Simulation summary

At the r²SCAN level, K₃TaCl₂F₆ (P3̄m1, #164) shows an average electron effective mass of 15.00 m0.
At the r2SCAN+rVV10 level, Na₂BeBr₄ (Pnma, #62) shows an average electron effective mass of 0.35 m0.
At the r2SCAN+U level, Li₄V₅O₁₀ (P1, #1) shows an average electron effective mass of 13.00 m0.
At the r2SCAN+rVV10 level, HgGeF₃ (P1̄, #2) shows an average electron effective mass of 0.27 m0.
At the r²SCAN level, CuCNH2S2 (P212121) shows an average electron effective mass of 1.80 m0.
At the r2SCAN+rVV10 level, C8H18BrNO2SZn (P-1) shows an average electron effective mass of 2.10 m0.
At the r²SCAN level, TlCd(NO₂)₃ (R3, #146) shows an average electron effective mass of 3.30 m0.
At the r2SCAN+rVV10 level, rock-salt RbCl (Fm-3m) shows an average electron effective mass of 0.43 m0. Measurements on it find an electron mass of 1.03 m_e (polaron mass, cyclotron resonance).